DFT results

[r2SCAN] Co4Ni3Ga (I4/mmm): magnetization M = 1.09 μB/atom